First-principles data

silylation channel of the gas-phase NiCl2 + Si2H6 reaction leading to Ni(SiH3)Cl + SiH3Cl
functional: r²SCAN-D4//ωB97X-D3(BJ)
remark: not checked against measurements
ΔH_r(T = 298 K): 40.8 kJ/mol

the gas-phase abstraction NbBr5 + SiCl3 → NbBr4 + SiBrCl3
functional: PBE0-D3(BJ)//ωB97X-D3(BJ)
remark: the same calculation in ωB97M-V missed its lab check on transition metals' reaction enthalpies
ΔH_r(T = 298 K): -165.6 kJ/mol

gas-phase reaction GaH2(OiPr) → GaH + iPrOH
functional: r²SCAN-D4//PBE0-D3(BJ)
remark: not checked against measurements
298 K reaction enthalpy: 147.9 kJ/mol

homogeneous gas reaction WO2Cl2 + SiH4 → W(SiH3O)(OH)Cl2 (addition route)
functional: CCSD(T)//ωB97X-D3(BJ)
remark: not checked against measurements; strong spin-orbit coupling is left out
ΔH_r(T = 298 K): 52.0 kJ/mol

the gas-phase oxidative addition IrH(CO)3 + H2O → IrH2(OH)(CO)3
functional: PBE0-D3(BJ)//ωB97X-D3(BJ)
remark: the same calculation in ωB97M-V missed its lab check on transition metals' reaction enthalpies
ΔH_r(T = 298 K): 18.1 kJ/mol

gas-phase reaction Sr(OiPr)2 → SrH(OiPr) + Me2CO
functional: PBE0-D3(BJ)
remark: not checked against measurements
298 K reaction enthalpy: 211.1 kJ/mol
ΔrS(298 K, 1 bar): 181 J/(mol K)

gas-phase reaction Li(OEt) → LiH + MeCHO
functional: r²SCAN-D4//PBE0-D3(BJ)
remark: not checked against measurements
298 K reaction enthalpy: 208.3 kJ/mol

the gas-phase reaction cyclo[CH2CH2CH2CH2CHCH] → cyclo[CH2CH2CH2CHCHCH] + H
functional: optB88-vdW//PBE0-D3(BJ)
remark: not checked against measurements
ΔH_r(T = 298 K): 335.2 kJ/mol

NbBr5 + BH3 → NbHBr4 + BH2Br (gas-phase ligand exchange)
functional: CCSD(T)//ωB97X-D3(BJ)
remark: not checked against measurements
ΔH_r(T = 298 K): 7.3 kJ/mol

gas-phase reaction Hdmap → CH3N(CH2)CH3 + CH3CHOH, Hdmap: 1-dimethylamino-2-propanol
functional: r²SCAN+rVV10//PBE0-D3(BJ)
remark: not checked against measurements
ΔH_r(T = 298 K): 298.5 kJ/mol

gas-phase reaction Ti(nBu)(NMe2)3 → TiH(NMe2)3 + C4H8, C4H8: 1-butene
functional: ωB97M(2)//PBE0-D3(BJ)
remark: not checked against measurements
298 K reaction enthalpy: 113.7 kJ/mol

gas-phase reaction Zr(NEt2)4 + HF → ZrF(NEt2)3 + HNEt2
functional: PBE0-D3(BJ)
remark: not checked against measurements
298 K reaction enthalpy: -124.3 kJ/mol
ΔrS(298 K, 1 bar): 27 J/(mol K)